Interstitial oxygen in monoclinic ZrO2 (space group P21/c, no. 14) (charge -1, spin 1/2, about C1 symmetry, nucleus: Zr with 8 O at 2.08 to 2.33 Å, 2.11 Å from the atom with the most spin) was studied in HSE06 hybrid DFT (remark: this charge is never the stable one; the isotropic part is numerically unsure by about 3 MHz; the isotropic part lacks core polarization), where its isotropic ⁹¹Zr hyperfine coupling a equals 15.4 MHz.
A complex of a nitrogen dopant on an oxygen site and an oxygen vacancy in HfZrO4 (space group Pc, no. 7) (polar orthorhombic phase, Hf and Zr in alternate (001) planes, charge 0, spin 1/2, on the O site with 1 Hf and 2 Zr at a mean 2.11 Å and the O site with 2 Hf and 2 Zr at a mean 2.19 Å, about C1 symmetry, nucleus: Zr with 6 O at 2.10 to 2.22 Å, with the most spin) was studied in HSE06 hybrid DFT (remark: the isotropic part is numerically unsure by about 3 MHz; the isotropic part lacks core polarization), where its isotropic ⁹¹Zr hyperfine coupling a equals -142 MHz.